Computed values

ScPdNi2 (space group P4/mmm), neutral Pd vacancy, 32-atom cell / AM05 / DOS within ~0.4 eV of E_F: 0.995 states/eV per atom / DOS spin polarization near E_F: -13.35 % / largest atomic spin magnetic moment: 0.155 μ_B
Ti3Zr2C2N3 (space group C2/m, no. 12), Hf substituting for Zr (Hf_Zr), 16.7% Hf / DFT (PBEsol) / DOS within ~0.4 eV of E_F: 0.313 states/eV per atom
Cu2AlS3 (space group Cc, no. 9) / r²SCAN+SOC / DOS within ~0.4 eV of E_F: 0.509 states/eV per atom
Y2RhAl8 (space group P4/mmm, no. 123), Zn substituting for Al (Zn_Al) (site 3 of 3), 12.5% Zn / DFT (PBEsol) / DOS within ~0.4 eV of E_F: 0.296 states/eV per atom
Mg2Au4CuSn (space group R-3m, no. 166) / DFT (LDA) / DOS within ~0.4 eV of E_F: 0.291 states/eV per atom
MgV4GaC2 (space group P-6m2, no. 187) / r²SCAN+SOC / DOS within ~0.4 eV of E_F: 0.597 states/eV per atom
TaWS3Se (space group P1), P substituting for Se (next to 2 Ta and 1 W), 1 in 4 / HISS / DOS within ~0.4 eV of E_F: 0.251 states/eV per atom
MnCo2Al4 (space group R-3m, no. 166), Hf substituting for Mn (Hf_Mn), 1 in 6 / DFT (PBEsol) / DOS within ~0.4 eV of E_F: 0.500 states/eV per atom / DOS spin polarization near E_F: -3.62 % / cell spin magnetic moment: 3.217 μ_B / largest atomic spin magnetic moment: 2.682 μ_B
Zr3C2S (space group P63/mmc, no. 194), neutral Zr vacancy (V_Zr) (3-fold site), 48-atom cell / revTPSS / DOS within ~0.4 eV of E_F: 0.209 states/eV per atom
Heusler TiCo2Al, Zr substituting for Ti (Zr_Ti), 1 in 8 / DFT (LDA) / DOS within ~0.4 eV of E_F: 0.737 states/eV per atom / DOS spin polarization near E_F: 14.83 % / cell spin magnetic moment: 5.196 μ_B / largest atomic spin magnetic moment: 0.358 μ_B
Ge6Si5C (space group Pmm2), Al substituting for Si (site 2 of 5), 1 in 20 / DFT (r2SCAN) / DOS within ~0.4 eV of E_F: 0.087 states/eV per atom
Ca8PdAu5 (space group I-4), neutral H interstitial, 28-atom cell / DFT (r2SCAN) / DOS within ~0.4 eV of E_F: 0.483 states/eV per atom
Ca3ZrTa3N8 (space group R-3m, no. 166) / DFT (r2SCAN) / DOS within ~0.4 eV of E_F: 0.150 states/eV per atom
Co4Cu (space group I4/mmm, no. 139), neutral Co vacancy (V_Co) (next to 12 Co), 25-atom cell / hybrid DFT (HSE06) (remark: doubtful: the cells may be in different spin or electronic states, so their differences needn't come from the stated change) / DOS within ~0.4 eV of E_F: 0.271 states/eV per atom / DOS spin polarization near E_F: -25.78 % / cell spin magnetic moment: 36.69 μ_B / largest atomic spin magnetic moment: 2.136 μ_B
LaZnSn (space group P63/mmc, no. 194), Ba substituting for La (Ba_La) (site 1 of 2), 1 in 12 / DFT (r2SCAN) / DOS within ~0.4 eV of E_F: 0.188 states/eV per atom
RhPd2In4 (space group I4/mmm, no. 139), neutral antisite Rh on the Pd sublattice (Rh_Pd), 28-atom cell / DFT (r2SCAN) / DOS within ~0.4 eV of E_F: 0.453 states/eV per atom
Y8InSn5 (space group I-4, no. 82), neutral Y vacancy (V_Y) (site 2 of 2), 28-atom cell / DFT (PBEsol) / DOS within ~0.4 eV of E_F: 0.701 states/eV per atom
BaHfAs2 (space group P63/mmc, no. 194) / BEEF-vdW / DOS within ~0.4 eV of E_F: 0.183 states/eV per atom
V3Mo3Sb2 (space group R32, no. 155) / DFT (PBEsol) / DOS within ~0.4 eV of E_F: 0.622 states/eV per atom
Pd4CuIn (space group C2/m, no. 12) / r²SCAN+SOC / DOS within ~0.4 eV of E_F: 0.481 states/eV per atom
Sm3InN (space group Pm-3m), P substituting for N, 1 in 8 / DFT (PBEsol) / DOS within ~0.4 eV of E_F: 4.241 states/eV per atom / DOS spin polarization near E_F: 82.74 % / cell spin magnetic moment: 137.9 μ_B / largest atomic spin magnetic moment: 5.387 μ_B
Hf4NiSi (space group I422, no. 97) / DFT (PBEsol) / DOS within ~0.4 eV of E_F: 1.049 states/eV per atom
Ge2SbS3 (space group P21/m) / hybrid DFT (HSE06) / DOS within ~0.4 eV of E_F: 0.164 states/eV per atom
RuIrO4 (space group I41md, no. 109), neutral Ru vacancy (V_Ru), 24-atom cell / DFT (r2SCAN) / DOS within ~0.4 eV of E_F: 0.523 states/eV per atom